Computed values

At the HSE06 on r2SCAN+rVV10 geometries level, the 180° domain wall on (11-20) in wurtzite Al0.750Sc0.250N (the armchair inversion boundary, one random arrangement of 240 sites) (remark: not checked against measurements) shows a wall energy of 237 mJ/m² and a mean barrier for the wall to move one step, held flat of 195 mJ/m². According to CCSD(T)//ωB97X-D3(BJ), the gas-phase dissociative electron attachment e⁻ + RuFCl2 → RuFCl⁻ + Cl (remark: not checked against measurements) has a thermochemical threshold energy at 0 K of 0.00 eV.